a-InGaZnO4 at a low density of 4.75 g/cm³, In atom (bonded to 4 O; to 5 O without the defect; 2.28 Å from the defect) at an O vacancy (charge +2; the missing O was bonded to 2 In and 2 Zn; nearest metals Zn at 1.9 Å, Zn at 2.3 Å, In at 2.3 Å, In at 3.0 Å and Zn at 3.3 Å) by r2SCAN (remark: not checked against measurements; a learned potential made the glass; the structure isn't a minimum in HSE06; includes a lasting rearrangement of the glass; without the cell's charged background, about 0.2 eV higher per unit of positive charge; with the core hole its sign may differ) => initial-state ΔBE(In 1s) vs. the In mean in the defect-free film 0.57 eV, initial-state In 1s core-level binding energy shift relative to the same atom in the defect-free structure 0.35 eV